First-principles data

When Mg3Pt3As4 [P-43m] is calculated with PBEsol, the N(E) within ~0.2 eV of EF is 0.521 states/eV per atom.

When PbB2GeO6 [R-3] (under biaxial strain of -1% in the (0001) plane) is calculated with PBEsol, the calculated Eg is 3.50 eV.

We ran PBEsol on Ru5GeSi2 [P2/m] (remark: doubtful: the average over energy may be far from the value at the Fermi level itself, and can even change the other way) and found that its N(E) within ~0.4 eV of EF is 0.776 states/eV per atom.

When Rh2O3(II)-type In2O3 is calculated with r2SCAN, the E_f is -1.84 eV per atom. In experiments on In2O3 (Ia-3), the formation enthalpy is -925.27 kJ/mol, or -1.918 eV/atom (298 K).

We ran PET-OMat-S (machine-learned potential) on Pt2GeSi [P21/m] and found that its incompressibility is 153 GPa.

When Sc7AlN8 [R-3m] is calculated with PET-OMat-S (machine-learned potential) (remark: without LO-TO splitting), the highest-frequency Γ mode without LO–TO splitting is 659 cm⁻¹.

We ran SevenNet-l3i5 (machine-learned potential) on AlMoCo6 [P-6m2] (under biaxial strain of -0.8% in the (11-20) plane) and found that its volume is 11.4 Å3/atom.

We ran rVV10 on BiPbAsI2 [P-6m2] and found that its mass density is 5.468 g/cm3, its average nearest-neighbor distance ⟨dNN⟩ is 3.122 Å, its a is 4.731 Å, its length of lattice vector c is 11.67 Å and its mean Bi-site bond distance (CN = 3) is 2.731 Å.

We ran PET-OMat-S (machine-learned potential) on LiSc2Ga2 [P4/mbm] (under biaxial strain of -1.2% in the (100) plane) and found that its energy relative to the unstrained structure is 1.834 meV/atom and its mean in-plane normal stress in the tension-positive convention is -1.199 GPa.

When GaAlSb2 [P-4m2] is calculated with PBE, the a is 4.404 Å, the length of lattice vector c is 6.215 Å, the mass density is 4.687 g/cm3 and the average nearest-neighbor distance ⟨dNN⟩ is 2.695 Å.

When InGa2PAs2 [P3m1] (+3% uniaxial deformation along [11-20]) is calculated with r2SCAN, the energy relative to the unstrained structure is 6.628 meV/atom and the longitudinal stress in uniaxial tension (+) or compression (−) is 2.922 GPa.

When Na3Li3Cl4I2 [P2/m] is calculated with PBEsol, the directionally averaged hole effective mass (harmonic mean) is 0.621 m0.

When Cd2Hg2Se3Te [Pm] is calculated with MACE-MPA-0 (machine-learned potential), the volume is 32.2 Å3/atom.

When TaMoS2Se2 [P-6m2] is calculated with LDA, the E_f is -0.98 eV per atom.

We ran PBEsol on Sc2AlN3 [P-3m1] and found that its volume is 10.2 Å3/atom.

We ran PBEsol on Sr2TiNbO6 [P4/mmm] (under biaxial strain of +0.8% in the (100) plane) and found that its N(E) within ~0.2 eV of EF is 0.211 states/eV per atom, its energy relative to the unstrained structure is 1.590 meV/atom and its mean in-plane normal stress in the tension-positive convention is 2.688 GPa.

We ran PBE on SnGe [Imm2] (+2% biaxial strain in the (010) plane, other dimensions held) and found that its energy relative to the unstrained structure is 7.292 meV/atom and its mean in-plane normal stress in the tension-positive convention is 1.840 GPa.

We ran HSE03 on BaPbTi2O6 [P4/mmm] and found that its calculated lowest direct band-gap energy E_dir is 2.504 eV.

We ran PBEsol on ScAuZr2O6 [I-42m] (on the lattice of ScAgZr2O6) and found that its average nearest-neighbor distance ⟨dNN⟩ is 2.147 Å and its mean Au-site bond distance (CN = 20) is 3.095 Å.

We ran PBE on La2LuAlO6 [R-3] (under biaxial strain of -1.5% in the (0001) plane) and found that its a is 5.631 Å, its length of lattice vector c is 13.85 Å, its mass density is 7.543 g/cm3, its average nearest-neighbor distance ⟨dNN⟩ is 2.040 Å, its d_min(Lu–first shell) is 2.157 Å and its maximum distance from Lu to its first-shell neighbors is 2.157 Å.

When K3Ca2Cl7 [I4/mmm] is calculated with mBJ, the calculated lowest direct band-gap energy E_dir is 6.805 eV.

We ran PBEsol on Ba2TiSnO6 [Fm-3m] (under 2 GPa pressure) and found that its volume is 13.1 Å3/atom.

When anatase TiO2 [I41/amd] (under biaxial strain of -2% in the (100) plane) is calculated with SevenNet-l3i5 (machine-learned potential), the energy relative to the unstrained structure is 8.320 meV/atom and the mean in-plane normal stress in the tension-positive convention is -6.004 GPa.

When HfGeSi4N8 [I-4] is calculated with PET-OMat-S (machine-learned potential), the volume is 11.0 Å3/atom.